La1 Lu2 O7 Ta1 in Cmcm / r2SCAN / ΔH_f: -3.74 eV/atom